Simulation summary

r2SCAN + spin-orbit coupling predicts that Zn3Te2Se [Cc] has a SOC-corrected r2SCAN band gap of 1.54 eV.

r2SCAN gives tetragonal La2AuZn4Ga3 [P-4m2, #115] (remark: metallic, and in good metals electrons carry most of the heat) a B/G of 1.98, a longitudinal wave speed c_L of 4.20 km/s, a transverse sound velocity of 2.31 km/s, a mean sound velocity v_m of 2.57 km/s, a characteristic Debye temperature Θ of 283 K and a minimum lattice thermal conductivity κ_min of 0.67 W/(m·K).

r2SCAN predicts that orthorhombic PtAu2In6 [Immm, #71] has an ω_p of 7.24 eV, an rms Fermi velocity ⟨v_F²⟩^(1/2) of 12.1 ×10⁵ m/s, a ρ_0λ product of 11.7 ×10⁻¹⁶ Ω m², a lowest Drude plasma frequency of 7.04 eV, a max. plasma freq. of 7.43 eV and a figure of merit ρλ along the optimal transport axis of 11.0 ×10⁻¹⁶ Ω m².

HSE06 predicts that tetragonal TiFeIr2 [P4/mmm, #123] has a calculated band gap of 0.00 eV.